At the r2SCAN+rVV10 level, a Mo atom (in C5MoO5; bonded to 5 C, and to 2 Ge of the surface) of reacted Mo(CO)6 (split into C5MoO5 (on Ge) and CO (on Ge)) on clean Ge(100)-p(2×2) with buckled dimers (coverage 0.78 per nm²) (remark: other products may be lower) shows a shortest bond length Mo-C of 2.00 Å, a longest bond length Mo-C of 2.07 Å, a shortest bond length Mo-Ge (to the surface) of 2.73 Å, a longest bond length Mo-Ge (to the surface) of 2.84 Å and a height above the adsorbate-free surface's top heavy atom of 2.0 Å.